First-principles data

Calculations on the Ir3 Ti4 (0001) surface [P6_3/m, no. 176] (11.0 Å film) with r2SCAN+SOC (remark: doubtful: it includes the strain energy of another functional's geometry) yield a surface energy of 2.35 J/m2.
With r2SCAN+SOC, we obtain for the Nb2 W5 (0001) surface [R-3m, no. 166] (12.9 Å film) a surface energy of 3.67 J/m2.
Calculations on the (101) surface of Zr2Ta2Rh [I4/mmm] (6.5 Å film) with DFT (PBEsol) yield a surface energy of 2.40 J/m2.
With DFT (PBEsol), we obtain for the (100) surface of Ni3Si [I4/mmm] (3.5 Å film) a surface energy of 2.38 J/m2.
With DFT (LDA), we obtain for the Au1 Zr8 (1 0 0) surface [I4/mmm, no. 139] (19.1 Å film) (remark: doubtful: it includes the strain energy of another functional's geometry) a surface energy of 2.13 J/m2.
With r2SCAN+rVV10, we obtain for the (110) surface of TiO2-II [Pbcn] (7.0 Å film) a surface energy of 1.23 J/m2. Experiment gives TiO2 (rutile, P42/mnm) a mean surface energy of 2.2 J/m² (calorimetry).
With hybrid DFT (HSE06), we obtain for the Rh3 Ru4 (0001) surface [P6_3/m, no. 176] (6.4 Å film) (remark: doubtful: it includes the strain energy of another functional's geometry) a surface energy of 2.72 J/m2.
Calculations on the (11-20) surface of CdInAsS [R3m] (6.3 Å film) with PET-MAD-S 1.6+D3(BJ) (machine-learned potential) yield a surface energy of 0.66 J/m2.
Calculations on the Co2 Ga3 Ti3 (10-10) surface [P-62m, no. 189] (22.8 Å film) with DFT (LDA) (remark: doubtful: it includes the strain energy of another functional's geometry) yield a surface energy of 2.64 J/m2.
Calculations on the Al2 Co3 Mn1 (1 0 1) surface [P4/mmm, no. 123] (8.0 Å film) with PET-OMat-S (machine-learned potential) yield a surface energy of 2.62 J/m2.
With DFT (PBEsol), we obtain for the C1 N1 Y4 (1 1 0) surface [Imma, no. 74] (7.5 Å film) a surface energy of 1.01 J/m2.
Calculations on the As2 Ba1 Cd1 Sr1 (1 0 0) surface [Cmc2_1, no. 36] (9.0 Å film) with DFT (r2SCAN) yield a surface energy of 0.85 J/m2.
Calculations on the Fe1 Ni6 Pd2 (0 1 0) surface [C2/m, no. 12] (5.3 Å film) with EAM (force field) yield a surface energy of 1.71 J/m2.
With DFT (PBEsol), we obtain for the Mg1 Rb1 Sb1 (1 0 0) surface [P4/nmm, no. 129] (21.8 Å film) a surface energy of 0.45 J/m2.
Calculations on the (010) surface of ZnSnO3 [Pnc2] (11.7 Å film) with DFT (PBEsol) yield a surface energy of 1.20 J/m2.
Calculations on the Ir4 Ni5 (1 1 0) surface [I4/mmm, no. 139] (5.5 Å film) with hybrid DFT (HSE06) (remark: doubtful: it includes the strain energy of another functional's geometry) yield a surface energy of 2.72 J/m2.